ScNi5Al4 [P4/mmm]
functional: PET-OMat-S (machine-learned potential)
bulk modulus K: 142 GPa

Al2NbZr3C2 [P3m1]
functional: PET-OMAD-S (machine-learned potential)
bulk modulus K: 123 GPa

Y3Ca3P3Te2S [Cm]
functional: HSE06
bulk modulus K: 60 GPa

ordered TiIrSi0.5Ge0.5 [P-6m2]
functional: HSE06
bulk modulus K: 227 GPa

Pd5S2 [C2/c]
functional: PBEsol
bulk modulus K: 159 GPa

AgIrLa2 [R-3m]
functional: PBEsol
bulk modulus K: 56 GPa

ZnSr2O3 [C2/c]
functional: PBEsol
bulk modulus K: 88 GPa

HfZr2Ru3Co3Al3 [Imm2]
functional: PBEsol
bulk modulus K: 198 GPa

Pd2InSb [P21/c]
functional: PBEsol
bulk modulus K: 114 GPa

Au6LuY [Pmm2]
functional: PET-OMat-S (machine-learned potential)
bulk modulus K: 106 GPa

Mo5V2 [C2/m]
functional: MACE-MPA-0 (machine-learned potential)
bulk modulus K: 293 GPa

ordered MgAl1.5Ga0.5O4 [R-3m]
functional: HSE06
bulk modulus K: 199 GPa

Ti4CoIr3Ge4 [Pm]
functional: PET-OMat-S (machine-learned potential)
bulk modulus K: 179 GPa

Zr2Ta3Ir [P63/mmc]
functional: MACE-MPA-0 (machine-learned potential)
bulk modulus K: 161 GPa

Pt3PdCo4 [Cm]
functional: PET-OMat-S (machine-learned potential)
bulk modulus K: 189 GPa

YNb2B6 [P6/mmm]
functional: PET-OMat-S (machine-learned potential)
bulk modulus K: 228 GPa

Ti2VPt [Ama2]
functional: MACE-MPA-0 (machine-learned potential)
bulk modulus K: 168 GPa

ScBiO4 [Cmmm]
functional: r2SCAN
bulk modulus K: 166 GPa

SnAg2MgTe2Se2 [Fmm2]
functional: SevenNet-l3i5 (machine-learned potential)
bulk modulus K: 39 GPa

MnFe3Zn2Al2 [Fmmm]
functional: PET-OMat-S (machine-learned potential)
remark: doubtful: it relaxed to a cell whose proportions differ from the given one's by over 8%
bulk modulus K: 116 GPa

HgCu2GeSSe3 [Cm]
functional: PBEsol
bulk modulus K: 69 GPa

Al3ZnPt4 [I4/mmm]
functional: PBEsol
bulk modulus K: 205 GPa

ordered In0.875Ga0.125Se0.625S0.375 [P3m1]
functional: rVV10
bulk modulus K: 29 GPa

TiZr2Si2 [P4/mbm]
functional: PBEsol
bulk modulus K: 147 GPa